Calculated properties

formula; space group; method; remark; highest zone-center phonon [cm-1]
Fr2ScAgCl6; Fm-3m; DFT-PBEsol; without LO-TO splitting; 289
orthorhombic SrMg2In6; Immm; DFT-PBEsol; without LO-TO splitting; 238
tetragonal Au2Zn2In; I4/mmm; PET-OMat-S (machine-learned potential); without LO-TO splitting; 173
tetragonal PdCuZnAl; P4mm; DFT-PBEsol; without LO-TO splitting; 305
trigonal MgPb2S3; P-3m1; PET-MAD-S 1.6 (machine-learned potential); without LO-TO splitting; 286
hexagonal YPd2Sn; P63/mmc; PET-MAD-S 1.6 (machine-learned potential); without LO-TO splitting; 179
tetragonal Ti4TaFe5; P4/mmm; DFT-PBEsol; without LO-TO splitting; 377
tetragonal Ti4Nb4Rh; I4/mmm; PET-MAD-S 1.6 (machine-learned potential); without LO-TO splitting; 269
monoclinic ordered In0.6Al0.4P0.2Sb0.8; Cm; DFT-PBEsol; without LO-TO splitting; 389
rhombohedral Pd2AgSn4; R-3m; DFT-PBEsol; without LO-TO splitting; 190
monoclinic NaAgF2; C2/m; DFT-PBEsol; without LO-TO splitting; 469
Sc2MoGa5; I4mm; PET-OMAD-S (machine-learned potential); without LO-TO splitting; 294
tetragonal ordered Ta0.8Nb0.2C; I4/m; DFT-PBEsol; without LO-TO splitting; 640
trigonal Ca2SnTe3; P-3m1; DFT-PBEsol; without LO-TO splitting; 214
monoclinic Sr2ZrSnO6; P21/c; rigid-ion Morse (force field); without LO-TO splitting; 890
Y3Se2; R-3c; PET-OMat-S (machine-learned potential); without LO-TO splitting; 211